## ScGe2TaO6 (Fm-3m), at 16 GPa
PBE results
computed band-gap energy: 1.85 eV

## AgAlPt₃O₈ (R3m, #160), biaxial ε∥ = +2%, (0001) plane
PBEsol results
computed band-gap energy: 1.03 eV

## Cs2AuBiI6 (P4/mmm)
SCAN results
computed band-gap energy: 0.00 eV

## MgZnGa4O8 (F-43m)
PBE0@PBE results
computed band-gap energy: 5.36 eV
experimental value: Zn0.5Mg0.5Ga2O4 (alloy, spinel, Fd-3m): optical gap 4.75 eV (single crystal, optical absorption)

## Sn₃Si₅ (Amm2, #38)
PBE0 results
remark: doubtful: the step to a band edge, which was taken from another method's bands, may not hold here
computed band-gap energy: 0.39 eV

## CdZnSeTe (P3m1, #156)
HSE06 results
computed band-gap energy: 1.56 eV

## InGa2N3 (Cmc21)
PBE0@PBE results
computed band-gap energy: 2.80 eV

## MgCd₂ZnS₄ (P3m1, #156)
PBE results
computed band-gap energy: 1.70 eV